According to hybrid DFT (HSE06), TaZrN3 (space group R3c) has a calculated direct gap Eg^dir of 2.64 eV.